Simulation summary

According to RPBE//rev-vdW-DF2, the elementary step CHC* → C2* + H* at the Hf/N-terminated (100) surface of HfN (remark: the program warned about an electronic state) has an activation energy (Ea) relative to the adsorbed reactant state of 1.57 eV.